DFT results

ZrHfO4 (space group Pc, #7), C_O, on the O site with 2 Hf + 2 Zr neighbours at a mean 2.19 Å, and after electron capture on the O site with 2 Hf + 2 Zr neighbours at a mean 2.19 Å, net spin 0 μB at charge +4 and 1 μB at charge +3, metastable at charge +3 | HISS (remark: it has rearranged away from the named sites; the host also self-traps holes; such values missed their lab check) | vertical luminescence energy for valence-band hole capture, initial defect charge +3 3.53 eV | vertical photoionization energy for hole emission from charge state +4 6.15 eV
cubic Y2O3 (space group Ia-3, #206), Si_Y, 6-coordinate Y site, mean Y–O bond length 2.28 Å, spin-only moments 1 μB (charge +2) and 0 μB (charge +1) | HISS (remark: such values missed their lab check) | vertical emission energy for radiative electron capture at charge state +2 3.75 eV
α-Al2O3, C_Al-V_O complex, total magnetic moment 0 μB for q = +3 and 1 μB for q = +2, metastable configuration at q = +2 | DFT-HSE06 (remark: it has rearranged away from the named sites; one charge is never the lowest (negative U); an unsure charge correction; such energies were too low in their lab check) | vertical emission energy for radiative electron capture at charge state +3 2.38 eV | E_abs for electron photoemission to the conduction band from q = +2 (vertical) 5.84 eV | vertical luminescence energy for valence-band hole capture, initial defect charge +2 2.28 eV | vertical photoionization energy for hole emission from charge state +3 5.74 eV
4H-SiC (space group P63mc), F on C's site next to a vacancy of C, on the quasi-cubic site of C and the quasi-cubic site of C, net spin 1 μB at charge +2 and 0 μB at charge +1, in a metastable form at charge +1 | DFT-HSE06 (remark: such energies were too low in their lab check) | vertical emission energy for radiative electron capture at charge state +2 1.29 eV | E_abs for electron photoemission to the conduction band from q = +1 (vertical) 2.27 eV | vertical luminescence energy for valence-band hole capture, initial defect charge +1 0.87 eV | vertical photoionization energy for hole emission from charge state +2 1.85 eV
monoclinic HfO2, Sr_Hf-V_O complex, O site, CN = 3 (Hf), d_avg = 2.08 Å, M = 0 μB (q = +2), 1 μB (q = +1), metastable at q = +1 | DFT-r2SCAN (remark: one charge is never the lowest (negative U); the host also self-traps holes; such energies were too low in their lab check) | vertical luminescence energy for valence-band hole capture, initial defect charge +1 1.82 eV | vertical photoionization energy for hole emission from charge state +2 4.12 eV
monoclinic ZrO2 (space group P21/c), Tc on Zr's site, net spin 3 μB at charge 0 and 2 μB at charge -1 | DFT-r2SCAN (remark: such energies were too low in their lab check) | vertical emission energy for radiative electron capture at charge state 0 0.13 eV | E_abs for electron photoemission to the conduction band from q = -1 (vertical) 1.55 eV
beta-Si3N4, B_Si-Si_N complex, N site, CN = 3 (Si), d_avg = 1.73 Å, M = 1 μB (q = -1), 0 μB (q = -2), metastable at q = -2 | DFT-HSE06 (remark: one charge is never the lowest (negative U); the same atoms are lower as another defect; such energies were too low in their lab check) | vertical emission energy for radiative electron capture at charge state -1 0.09 eV | E_abs for electron photoemission to the conduction band from q = -2 (vertical) 1.53 eV | vertical luminescence energy for valence-band hole capture, initial defect charge -2 4.24 eV | vertical photoionization energy for hole emission from charge state -1 5.67 eV
β-Ga2O3 (space group C2/m, #12), H_i-O_i complex, total magnetic moment 1 μB for q = 0 and 0 μB for q = -1, metastable configuration at q = 0 | DFT-HSE06 (remark: one charge is never the lowest (negative U); the host also self-traps holes; such energies were too low in their lab check) | vertical luminescence energy for valence-band hole capture, initial defect charge -1 0.33 eV | vertical photoionization energy for hole emission from charge state 0 4.14 eV
α-quartz SiO2, Al_Si-Sn_Si complex, total magnetic moment 2 μB for q = +1 and 1 μB for q = 0, metastable configuration at q = 0 | DFT-HSE06 (remark: such energies were too low in their lab check) | vertical emission energy for radiative electron capture at charge state +1 6.32 eV | vertical photoionization energy for hole emission from charge state +1 1.50 eV
Si, Pt_Si-Sb_Si complex, total magnetization (μB): 1 for q = 0, 0 for q = -1 | HISS (remark: the spin is unsure; such values missed their lab check) | vertical emission energy for radiative electron capture at charge state 0 0.11 eV | E_abs for electron photoemission to the conduction band from q = -1 (vertical) 0.52 eV | vertical luminescence energy for valence-band hole capture, initial defect charge -1 0.90 eV | vertical photoionization energy for hole emission from charge state 0 1.31 eV
diamond (C), Ge_C-H_i complex, total magnetic moment 1 μB for q = 0 and 0 μB for q = -1, metastable configuration at q = 0 | DFT-r2SCAN (remark: the pair isn't bound at some charges; such energies were too low in their lab check) | vertical emission energy for radiative electron capture at charge state 0 0.89 eV | E_abs for electron photoemission to the conduction band from q = -1 (vertical) 1.15 eV | vertical luminescence energy for valence-band hole capture, initial defect charge -1 3.21 eV | vertical photoionization energy for hole emission from charge state 0 3.47 eV
zinc-blende SiGe (space group F-43m, #216), Zn_Si, ordered-alloy cell, N↑ − N↓ equivalent to 1 μB with defect charge -1 and 0 μB with defect charge -2 | DFT-HSE06 (remark: such energies were too low in their lab check) | vertical emission energy for radiative electron capture at charge state -1 0.56 eV | vertical photoionization energy for hole emission from charge state -1 0.53 eV
wurtzite ZnO (space group P63mc), Bi on Zn's site, net spin 0 μB at charge +3 and 1 μB at charge +2 | DFT-r2SCAN (remark: one charge would lose its carrier to a band; such energies were too low in their lab check) | vertical emission energy for radiative electron capture at charge state +3 1.15 eV | vertical photoionization energy for hole emission from charge state +3 0.11 eV
tetragonal TiSrO3 (space group I4/mcm, #140), Co_Ti, total magnetization (μB): 4 for q = -1, 3 for q = -2 | DD-r²SCAN (remark: depends on the cell's size; may include a distortion of the host itself; such values missed their lab check) | vertical emission energy for radiative electron capture at charge state -1 0.76 eV | E_abs for electron photoemission to the conduction band from q = -2 (vertical) 2.68 eV | vertical luminescence energy for valence-band hole capture, initial defect charge -2 1.07 eV | vertical photoionization energy for hole emission from charge state -1 2.99 eV
anatase TiO2 (space group I41/amd, #141), Fe_Ti, total magnetization (μB): 5 for q = -1, 4 for q = -2 | DFT-r2SCAN (remark: one charge would lose its carrier to a band; depends on the cell's size; the host also self-traps holes; such energies were too low in their lab check) | vertical luminescence energy for valence-band hole capture, initial defect charge -2 2.41 eV
Ge, C_Ge-N_Ge complex, total magnetization (μB): 1 for q = 0, 0 for q = -1 | DFT-HSE06 (remark: such energies were too low in their lab check) | vertical emission energy for radiative electron capture at charge state 0 0.32 eV | E_abs for electron photoemission to the conduction band from q = -1 (vertical) 0.56 eV | vertical luminescence energy for valence-band hole capture, initial defect charge -1 0.23 eV | vertical photoionization energy for hole emission from charge state 0 0.47 eV
ZrSiO4 (space group I41/amd), N on O's site, net spin 1 μB at charge +2 and 0 μB at charge +1, in a metastable form at charge +1 | DFT-r2SCAN (remark: one charge is never the lowest (negative U); the same atoms are lower as another defect; such energies were too low in their lab check) | vertical emission energy for radiative electron capture at charge state +2 3.36 eV | vertical photoionization energy for hole emission from charge state +2 1.87 eV
sinoite (Si2N2O), Mn_Si, total magnetization (μB): 3 for q = 0, 4 for q = -1 | HISS (remark: such values missed their lab check) | vertical emission energy for radiative electron capture at charge state 0 4.10 eV | E_abs for electron photoemission to the conduction band from q = -1 (vertical) 6.15 eV | vertical luminescence energy for valence-band hole capture, initial defect charge -1 1.28 eV | vertical photoionization energy for hole emission from charge state 0 3.33 eV
hexagonal La2O3, C_La, total magnetic moment 3 μB for q = +4 and 2 μB for q = +3, metastable configuration at q = +3 | HISS (remark: it has rearranged away from the named sites; the same atoms are lower as another defect; the spin is unsure; such values missed their lab check) | vertical emission energy for radiative electron capture at charge state +4 3.74 eV
GaP, V_P, total magnetization (μB): 1 for q = 0, 0 for q = -1 | HISS (remark: one charge is never the lowest (negative U); such values missed their lab check) | vertical emission energy for radiative electron capture at charge state 0 0.31 eV | E_abs for electron photoemission to the conduction band from q = -1 (vertical) 1.85 eV | vertical luminescence energy for valence-band hole capture, initial defect charge -1 0.69 eV | vertical photoionization energy for hole emission from charge state 0 2.23 eV
AlN, Zn_Al-V_N complex, total magnetization (μB): 0 for q = +2, 1 for q = +1 | HISS (remark: such values missed their lab check) | vertical emission energy for radiative electron capture at charge state +2 3.43 eV | E_abs for electron photoemission to the conduction band from q = +1 (vertical) 5.96 eV | vertical luminescence energy for valence-band hole capture, initial defect charge +1 0.65 eV | vertical photoionization energy for hole emission from charge state +2 3.18 eV
InGaZnO4 (space group P2/m), Al on Ga's site next to a vacancy of Zn, with its cations ordered, net spin 1 μB at charge -1 and 0 μB at charge -2 | HISS (remark: one charge is never the lowest (negative U); such values missed their lab check) | vertical emission energy for radiative electron capture at charge state -1 0.73 eV | E_abs for electron photoemission to the conduction band from q = -2 (vertical) 3.56 eV | vertical luminescence energy for valence-band hole capture, initial defect charge -2 0.48 eV | vertical photoionization energy for hole emission from charge state -1 3.31 eV
tungstenite (WS2) (space group P63/mmc, #194), Ti_W, total magnetization (μB): 0 for q = 0, 1 for q = -1 | DFT-HSE06 (remark: such energies were too low in their lab check) | vertical emission energy for radiative electron capture at charge state 0 1.37 eV | E_abs for electron photoemission to the conduction band from q = -1 (vertical) 1.39 eV | vertical luminescence energy for valence-band hole capture, initial defect charge -1 0.13 eV | vertical photoionization energy for hole emission from charge state 0 0.14 eV
cubic Sc2O3 (space group Ia-3), vacancy of Sc, on the Sc site with 6 O neighbours at a mean 2.12 Å, net spin 1 μB at charge 0 and 0 μB at charge -1 | DFT-HSE06 (remark: one charge is never the lowest (negative U); such energies were too low in their lab check) | vertical emission energy for radiative electron capture at charge state 0 2.11 eV | E_abs for electron photoemission to the conduction band from q = -1 (vertical) 5.17 eV | vertical luminescence energy for valence-band hole capture, initial defect charge -1 0.54 eV | vertical photoionization energy for hole emission from charge state 0 3.60 eV
c-BN, Cr_B, total magnetization (μB): 3 for q = 0, 4 for q = -1 | DFT-HSE06 (remark: such energies were too low in their lab check) | vertical emission energy for radiative electron capture at charge state 0 0.96 eV | E_abs for electron photoemission to the conduction band from q = -1 (vertical) 2.06 eV | vertical luminescence energy for valence-band hole capture, initial defect charge -1 3.73 eV | vertical photoionization energy for hole emission from charge state 0 4.83 eV
α-BeO, V_O, total magnetization (μB): 1 for q = +1, 0 for q = 0 | HISS (remark: such values missed their lab check) | vertical emission energy for radiative electron capture at charge state +1 4.11 eV | E_abs for electron photoemission to the conduction band from q = 0 (vertical) 7.96 eV | vertical luminescence energy for valence-band hole capture, initial defect charge 0 2.89 eV | vertical photoionization energy for hole emission from charge state +1 6.74 eV
Cu2O (space group Pn-3m), vacancy of Cu, net spin 1 μB at charge 0 and 0 μB at charge -1, in a metastable form at charge 0 | HISS (remark: such values missed their lab check) | vertical emission energy for radiative electron capture at charge state 0 2.26 eV | E_abs for electron photoemission to the conduction band from q = -1 (vertical) 2.48 eV | vertical luminescence energy for valence-band hole capture, initial defect charge -1 0.38 eV | vertical photoionization energy for hole emission from charge state 0 0.59 eV
alpha-quartz GeO2, B_Ge, total magnetic moment 2 μB for q = +1 and 1 μB for q = 0, metastable configuration at q = +1 | DFT-HSE06 (remark: the same atoms are lower as another defect; such energies were too low in their lab check) | vertical emission energy for radiative electron capture at charge state +1 3.85 eV | vertical photoionization energy for hole emission from charge state +1 1.73 eV
GaAs, Ru_i, total magnetization (μB): 0 for q = +2, 1 for q = +1 | DFT-r2SCAN (remark: such energies were too low in their lab check) | vertical emission energy for radiative electron capture at charge state +2 0.70 eV | vertical photoionization energy for hole emission from charge state +2 0.25 eV
c-In2O3, As_O, total magnetization (μB): 1 for q = +2, 0 for q = +1 | DFT-r2SCAN (remark: it has rearranged away from the named sites; one charge is never the lowest (negative U); the host also self-traps holes; such energies were too low in their lab check) | vertical luminescence energy for valence-band hole capture, initial defect charge +1 0.22 eV | vertical photoionization energy for hole emission from charge state +2 1.58 eV